DFT results

| Crystal | Space group | System | Theory | Remark | Substitutional energy [eV] |
|---|---|---|---|---|---|
| triclinic Rh2Cu5 | P-1, #2 | Au-for-Cu substitution (next to 8 Cu and 4 Rh), 1 in 20 | PET-MAD-S 1.6 (machine-learned potential) | - | 0.23 |
| cubic Pt3In7 | Im-3m, #229 | Bi-for-In substitution (4-fold site), 1 in 28 | MACE-MPA-0 (machine-learned potential) | - | 0.60 |
| rhombohedral Mg4ZrNb3N8 | R-3m, #166 | Pb-for-Nb substitution, 1 in 6 | SG4 | doubtful: it includes the strain energy of another functional's geometry | 6.46 |
| SC16 GaAs | - | Cu-for-Ga substitution, 1 in 32 | PET-OMAD-S (machine-learned potential) | - | 0.96 |
| tetragonal AgInGa2 | P4/mmm, #123 | Li-for-Ag substitution, 1 in 8 | r2SCAN | doubtful | -0.65 |
| tetragonal YZrAs | P4/nmm, #129 | Bi-for-As substitution, 1 in 8 | HSE06 | - | 1.50 |
| trigonal NiCuSn2 | P-3m1, #164 | In-for-Sn substitution, 1 in 18 | LDA | doubtful: it includes the strain energy of another functional's geometry | 0.05 |
| Hf2PtS3Se3 | - | Bi-for-Se substitution (site 1 of 3) in a sheet, 1 in 9 | r2SCAN | - | 1.98 |
| Li2Tl | Cmcm | Ag substituting for Tl, 1 in 12 | LDA | doubtful: it includes the strain energy of another functional's geometry | 0.45 |
| trigonal ZrSSe | P3m1, #156 | N-for-Se substitution (site 5 of 5), 1 in 15 | r2SCAN | doubtful: it includes the strain energy of another functional's geometry | 1.12 |
| SnGe5 | P21 | Sb substituting for Ge (site 5 of 5), 1 in 20 | PBEsol | - | 0.25 |
| tetragonal TbIrSi3 | I4mm, #107 | Ga-for-Si substitution (5-fold site), 1 in 15 | PET-OMat-S (machine-learned potential) | - | 0.33 |
| MgZrAuAg | F-43m | Ta substituting for Zr, 1 in 8 | r²SCAN+SOC | - | 1.75 |
| rhombohedral In2GaAlAs4 | R3m, #160 | Ge-for-Al substitution, 1 in 4 | SevenNet-l3i5 (machine-learned potential) | - | 1.15 |
| γ′-TaCo3 | - | As-for-Ta substitution, 1 in 8 | r2SCAN | - | 1.42 |
| rhombohedral Pt6Ga8Ge | R-3, #148 | Fe-for-Pt substitution, 1 in 12 | PBEsol | - | 1.03 |